Q: What does DFT-r2SCAN give for an added Cl atom in HfAl₃ (I4/mmm, #139) (on the Al sublattice, displacing the host Al, D0_22 type) (remark: not checked against measurements; may not be converged with the cell's size)?
A: The formation energy relative to the most stable Cl site in the extreme Al-rich limit, where a native defect has zero formation energy is 0.91 eV, the formation energy relative to the most stable Cl site in the extreme Hf-rich limit, where a native defect has zero formation energy is 1.25 eV and the ΔEf relative to the most stable Cl site (midpoint chemical potentials) is 0.84 eV.